DFT results

TiPdCuSn in F-43m by r²SCAN => Ti 3d PDOS per atom integrated over occupied states 2.9, DOS-weighted average of E − EF over occupied Ti 3d states -2.30 eV, Pd 4d PDOS per atom integrated over occupied states 9.3, DOS-weighted average of E − EF over occupied Pd 4d states -4.25 eV, Cu 3d PDOS per atom integrated over occupied states 9.7, DOS-weighted average of E − EF over occupied Cu 3d states -3.84 eV
SnPd14V in P4/mmm, tetragonal by r²SCAN => Sn 5p PDOS per atom integrated over occupied states 2.5, DOS-weighted average of E − EF over occupied Sn 5p states -4.38 eV
La3ScO6 in R-3 by r²SCAN => La 5d PDOS per atom integrated over occupied states 1.2, occupied La 5d band center relative to the valence band maximum -1.74 eV, La 4f PDOS per atom integrated over occupied states 0.2, occupied La 4f band center relative to the valence band maximum -0.95 eV, Sc 3d PDOS per atom integrated over occupied states 1.2, occupied Sc 3d band center relative to the valence band maximum -1.76 eV
Cs5As2Cl2 in Cmce, orthorhombic by r2SCAN+rVV10 => Cl 3p PDOS per atom integrated over occupied states 5.8, occupied Cl 3p band center relative to the valence band maximum -4.53 eV
Yb3Co4Ge13 in Pm-3n by r²SCAN => Ge 4s PDOS per atom integrated over occupied states 1.4, DOS-weighted average of E − EF over occupied Ge 4s states -8.42 eV, Ge 4p PDOS per atom integrated over occupied states 2.6, DOS-weighted average of E − EF over occupied Ge 4p states -3.64 eV
Bi3AgPd12 in P4/mmm, tetragonal by r²SCAN => Pd 4d PDOS per atom integrated over occupied states 9.4, DOS-weighted average of E − EF over occupied Pd 4d states -2.59 eV, Ag 4d PDOS per atom integrated over occupied states 9.8, DOS-weighted average of E − EF over occupied Ag 4d states -4.15 eV, Bi 6s PDOS per atom integrated over occupied states 1.7, DOS-weighted average of E − EF over occupied Bi 6s states -11.33 eV
PaCd2Cs3O6 in P-3m1, trigonal by r²SCAN => Pa 5f PDOS per atom integrated over occupied states 1.5, occupied Pa 5f band center relative to the valence band maximum -1.52 eV, O 2p PDOS per atom integrated over occupied states 5.0, occupied O 2p band center relative to the valence band maximum -1.61 eV
TcSbO2F8 in P2_1/c, monoclinic by r2SCAN+rVV10 => Tc 4d PDOS per atom integrated over occupied states 4.1, occupied Tc 4d band center relative to the valence band maximum -4.35 eV, Sb 5s PDOS per atom integrated over occupied states 0.6, occupied Sb 5s band center relative to the valence band maximum -7.00 eV, Sb 5p PDOS per atom integrated over occupied states 0.8, occupied Sb 5p band center relative to the valence band maximum -3.57 eV
LaBaCl4 in C2/c, monoclinic by r2SCAN+rVV10 => Ba 5p PDOS per atom integrated over occupied states 5.7, DOS-weighted average of E − EF over occupied Ba 5p states -15.83 eV, La 5d PDOS per atom integrated over occupied states 1.7, DOS-weighted average of E − EF over occupied La 5d states -4.33 eV, La 4f PDOS per atom integrated over occupied states 0.2, DOS-weighted average of E − EF over occupied La 4f states -3.42 eV
Ga2Pd3Ba2 in C2/m, monoclinic by r²SCAN => Ba 5p PDOS per atom integrated over occupied states 5.9, DOS-weighted average of E − EF over occupied Ba 5p states -14.05 eV, Pd 4d PDOS per atom integrated over occupied states 9.4, DOS-weighted average of E − EF over occupied Pd 4d states -2.97 eV, Ga 4s PDOS per atom integrated over occupied states 1.4, DOS-weighted average of E − EF over occupied Ga 4s states -6.23 eV
CuRuSc2 in P4/mmm, tetragonal by r²SCAN => Sc 3d PDOS per atom integrated over occupied states 1.9, DOS-weighted average of E − EF over occupied Sc 3d states -2.03 eV, Ru 4d PDOS per atom integrated over occupied states 7.6, DOS-weighted average of E − EF over occupied Ru 4d states -1.97 eV, Cu 3d PDOS per atom integrated over occupied states 9.7, DOS-weighted average of E − EF over occupied Cu 3d states -3.46 eV
CsBi(SO4)2 in R-3 by r²SCAN => Cs 5p PDOS per atom integrated over occupied states 6.0, occupied Cs 5p band center relative to the valence band maximum -5.46 eV, Bi 6s PDOS per atom integrated over occupied states 1.9, occupied Bi 6s band center relative to the valence band maximum -8.04 eV, Bi 6p PDOS per atom integrated over occupied states 1.1, occupied Bi 6p band center relative to the valence band maximum -5.34 eV